Simulation summary

Within r²SCAN+rVV10, single Ni atom on S-deficient freestanding monolayer 1T-TiS2, one S atom removed from the top surface (activated state for permeation through the membrane) is found to have a height above the sheet's mid-plane of -0.08 Å, a Bader charge of Ni of 0.22 e, a Hirshfeld moment of Ni of 0.01 μB, a net spin moment of 2 μB, a shortest Ni-S distance of 2.14 Å and a shortest Ni-Ti distance of 2.45 Å.
a rutile-type TiO2–SiO2 superlattice with (100) interfaces (1 and 1 cation planes in turn, stress-free, space group Cmmm) was studied in DD-PBE0 on r²SCAN+rVV10 geometries (remark: not checked against measurements), where its calculated band gap equals 2.73 eV.
A surface Hf atom (bonded to 3 O and 4 F, and to I of the adsorbate; 1.9 Å below the adsorbate-free surface's top heavy atom) beside reacted HfI4 (split into HfI3 (on F) and I (on Hf)) on fluorinated (-111) face of monoclinic-phase HfO2 carrying 18.3 fluorine atoms per square nanometer (θ = 0.76 nm⁻²) was studied in r²SCAN on r²SCAN+rVV10 geometries (remark: the surface is metastable, as it has a lower form; other products may be lower; less sure, as electrons probably drifted into a level that the hole pulls down), where its Bader charge of Hf (with the core hole, counting its charge) equals 2.56 e.
La3TiBi5 in P63/mcm (r2SCAN structure) was studied in LAK (remark: without dispersion, so weakly bound layers or chains may lie too far apart), where its mean Fermi velocity equals 6.93 ×10⁵ m/s.
Within r²SCAN+rVV10, 6-atom Pt cluster on the Ru(0001) surface (without surface reaction) (remark: this method missed its lab check; a larger cell may hold a lower, longer shape) is found to have an energy of the heaped or upright form less the flat-lying form of 1.50 eV.
Within r²SCAN, a freestanding 1.1-nm-thick (11-20)-oriented thin film of hexagonal Os in P6_3/mmc, hexagonal (8-layer slab at 300 K, current in the [1-100] direction) (remark: not checked against measurements; the relaxation wasn't fully converged; magnetic here, unlike the bulk, perhaps spuriously; functionals differ widely on its moments) is found to have a ballistic conductance per width of 9.92 G₀/nm, a ballistic conductance per cross-sectional area of 0.701 ×10¹⁵ S/m², a ratio to the bulk's ballistic conductance per area of 0.624, a ratio to the bulk's conductivity (at the same constant relaxation time) of 0.230 and a share of the ballistic conductance in the majority spin channel of 54 %.
Within PBEsol, orthorhombic TiSi2 in Fddd, orthorhombic (C54 structure, axes b < a < c, in biaxial tension in (001), equal strains in the plane, free along its normal) is found to have a mean in-plane true stress (at 0.8% biaxial strain) of 2.75 GPa, a mean in-plane true stress (at 2% biaxial strain) of 6.41 GPa, a mean in-plane true stress (at 4% biaxial strain) of 11.3 GPa, a mean in-plane true stress (at 6% biaxial strain) of 15.0 GPa, a mean in-plane true stress (at 8% biaxial strain) of 17.6 GPa and a mean in-plane true stress (at 10% biaxial strain) of 19.6 GPa.
Within scalar-relativistic Hartree-Fock, the isolated neutral Co–Sr diatomic system (lowest electronic state found, relative to the separated-atom limit) (remark: not checked against measurements) is found to have an interaction energy (2 Å apart) of 5.128 eV and an interaction energy (2.2 Å apart) of 3.624 eV.
The band of the Si-Cl stretch of Cl bonded to Si (mixed with the motion of the slab's own bonds; one mode per cell) at the reacting site before the step Cl* + H* → HCl(g) (at two bonded surface atoms (Si-Cl and Ge-H)) on otherwise H-saturated Si(110) surface (1.3 nm² surface cell) was studied in PBEsol (remark: not checked against measurements; rough, from few k-points), where its infrared intensity (per cell, summed over both in-plane directions) equals 67 km/mol.
the gas-phase dissociative ionization e⁻ + InMe2(CH2Ph) → InMe(CH2Ph)⁺ + CH3 + 2 e⁻ was studied in ωB97M-V//ωB97X-D3(BJ) (remark: not checked against measurements), where its thermochemical threshold energy at 0 K equals 8.46 eV.
An F atom (in F5Mo; bonded to Mo, and to Ti of the surface; F-Mo 2.21 Å, F-surface Ti 1.92 Å) of reacted MoF6 (split into F5MoO (with O from the slab, on Ti) and F (on Ti)) on hydroxylated anatase TiO2(001), with 4.7 terminal OH per nm² (coverage 0.78 per nm²) was studied in r²SCAN ΔSCF on r²SCAN+rVV10 geometries (remark: not checked against measurements; the real surface's full reconstruction is left out; other products may be lower), where its core-level F 1s binding-energy shift (relative to F bonded to Mo in gaseous MoF6) equals -2.35 eV, its initial-state part of the F 1s shift (relative to F bonded to Mo in gaseous MoF6) equals -1.30 eV and its final-state (screening) part of the F 1s shift (relative to F bonded to Mo in gaseous MoF6) equals -1.05 eV.
Within r²SCAN+rVV10, (tert-butylimido)tris(dimethylamido)tantalum adsorbed on amorphous Si3N4 with 4.3 NH2 and 4.3 NH per nm² (1.16 nm² cell) (remark: crowded by its periodic images; one patch of a glass that a learned potential made; the slab has a lower form) is found to have a change in the cell's dipole moment on adsorption (positive if its positive end points outward) of -0.17 e Å, a zero-point correction to the adsorption energy of 0.03 eV and a harmonic entropy of adsorption (250 °C, 1 bar) of -219 J/(mol K).